First-principles data

Crystal, Symmetry, System, Method, Remark, Result
rock-salt PbSe, Fm-3m, "Zr substituting for Pb, 1 in 16", r2SCAN+rVV10, doubtful, substitutional energy -0.6 eV
Ba3Ag2Sn2, No. 12, "(001) slab, 7.8 Å slab", PET-OMat-S (machine-learned potential), -, surface formation energy 0.5 J/m²
CoCu2Al8, No. 12, "(001) slab, 9.9 Å slab", r²SCAN, -, work function Φ 4.0 eV
GaBP2, No. 156, -, r²SCAN, -, cell parameter a 3.509 angstrom; c-axis lattice parameter 11.84 angstrom